Mg(CH5N3)6(BH4)2 [R-3], (11-20) surface
functional: r²SCAN+rVV10
remark: perhaps lowered by a distortion
surface energy: 0.2 J/m²